elementary step MoO₂F₂* + B* → MoO₂F* + BF* on Mo(110) / r2SCAN+rVV10//rev-vdW-DF2 (remark: the same calculation in rev-vdW-DF2 missed its lab check; the barrier may be too low, as DFT didn't follow the whole path; a lower minimum lies just before the saddle) / activation barrier from the separately adsorbed reactants 0.50 eV
elementary step H₂O* + Cl* → HCl* + OH* on Rh(111) / r2SCAN+rVV10//rev-vdW-DF2 (remark: the same calculation in rev-vdW-DF2 missed its lab check; only an estimate, as no saddle converged; the slab's lower magnetic state isn't used) / activation barrier from the separately adsorbed reactants 1.59 eV
reaction IrCp(CO)2* + O* → Ir(cyclo[CCHCHCHCH])(CO)2* + OH* on Ir(211) / RPBE//rev-vdW-DF2 (remark: a pose with a barely broken bond is lower) / activation barrier from the separately adsorbed reactants 2.41 eV
elementary step CH₂C(CH₂)O* + O* → CH₂C(CH)O* + OH* on Ru(101̄5) / rev-vdW-DF2 (remark: this method missed its lab check) / activation barrier from the separately adsorbed reactants 1.71 eV
surface reaction AlH(CH₃)₂Cl* + TaCl₄* ⟶ Ta(CH₃)Cl₄* + AlH(CH₃)Cl* on the Al-terminated Al₃Ta(110) slab / optB88-vdW//rev-vdW-DF2 (remark: the same calculation in rev-vdW-DF2 missed its lab check; the program warned about an electronic state; the saddle is only one stage's, and another may be higher; the barrier may be too low, as DFT didn't follow the whole path; DFT didn't follow the whole path) / activation barrier from the separately adsorbed reactants 2.28 eV